Simulation summary

| Crystal | System | Functional | Remark | Result |
|---|---|---|---|---|
| methyl-functionalized amorphous SiO2 (model of SiOCH) with 2.8 Si-CH3/nm² and 1.4 OH/nm² | reaction O-H* + Ru(acac)2(CO)2 → O-Ru(acac)(CO)2* + Hacac (Ru(acac)2(CO)2 = bis(acetylacetonato)dicarbonylruthenium) at a full inhibitor layer of acetic acid (bound by AcOH + OH* → C2H3O2* + H2O; 0.7 per nm²), 1.45 nm² cell, gas at 10 Pa | transition-state theory on optB88-vdW//r2SCAN+rVV10 | not checked against measurements; one patch of a glass that a learned potential made; the slab may have a lower form; with estimated vibrations | k_B T² d ln k_des/dT for the gaseous product at 250 °C 0.98 eV; log10(k_des/s⁻¹) of the gaseous product at 250 °C 9.4 |
| OH-covered m-HfO2(-111) (terminal hydroxyls: 2.3 nm⁻², bridging hydroxyls: 2.3 nm⁻²) | reaction Mo(CO)6 → MoC6O6* (in which the surface's O-H bond parts), 1.31 nm² cell, gas at 10 Pa | transition-state theory on ωB97M-V//r2SCAN+rVV10 | r2SCAN+rVV10 missed its lab check on sticking probabilities; the product can fall back, so it assumes a further step that takes 1 s | log10 of net reaction events per site per second at 150 °C, disregarding competing reactions -4.8; log10 of net reaction events per site per second at 250 °C, disregarding competing reactions -6.8; log10 of net reaction events per site per second at 350 °C, disregarding competing reactions -8.1; log10 of net reaction events per site per second at 450 °C, disregarding competing reactions -9.1 |
| bare TiN(100) | RuO4 adsorbed on a full inhibitor layer of octylphosphonic acid (bound by OctPO3H2 → PC8H18O3* + ½ H2; 5.0 per nm²), less one molecule per cell,, 1.78 nm² cell | r2SCAN+rVV10 | not checked against measurements; its electronic state is in doubt | molecular adsorption energy (negative if bound) -5.22 eV |
| Ru(0001)-(2×2)-O (0.25 ML, hcp sites) | MoCl5 adsorbed on a full inhibitor layer of aniline (bound by aniline → C6H6N* + ½ H2; 4.0 per nm²), 1.76 nm² cell, gas at 10 Pa | transition-state theory on r2SCAN+rVV10 | not checked against measurements; each molecule is taken to wait as the bound ion; the adsorbed precursor is ionized, so this holds only at about one per cell; with estimated vibrations | log10 of the equilibrium fractional coverage of the molecular (non-dissociated) precursor state at 400 °C, ignoring its reactions -1.4 |
| W(110) (clean surface) | reaction Mo(cht)(CO)3 → C10H7MoO3* + H* (by C-H scission; Mo(cht)(CO)3 = tricarbonyl(cycloheptatriene)molybdenum) at a full inhibitor layer of butanethiol (bound by BuSH → C4H9S* + ½ H2; 6.1 per nm²), less one molecule per cell,, 1.48 nm² cell, gas at 10 Pa | transition-state theory on r2SCAN+rVV10 | not checked against measurements; the inhibitors move aside, over an unknown barrier; the reference layer relaxed to a lower form; with estimated vibrations | log10 of the pre-exponential factor for the reaction from the adsorbed state in s⁻¹ at 250 °C 9.4 |
| Cu(111) (clean surface) | reaction [C5H7N2]* + Ru(tmm)(CO)3 → [C5H7N2]Ru(tmm)(CO)2* + CO (Ru(tmm)(CO)3 = tricarbonyl(trimethylenemethane)ruthenium) at a full inhibitor layer of 1,3-dimethylimidazol-2-ylidene (bound by IMe → C5H7N2* + ½ H2; 3.4 per nm²), 1.48 nm² cell, gas at 10 Pa | transition-state theory on r2SCAN+rVV10 | not checked against measurements; from a constrained structure, not a true saddle; the final products' energy is unknown; with estimated vibrations | log10 of net reaction events per site per second at 150 °C, disregarding competing reactions -44.0; log10 of net reaction events per site per second at 250 °C, disregarding competing reactions -35.8; log10 of net reaction events per site per second at 350 °C, disregarding competing reactions -30.2 |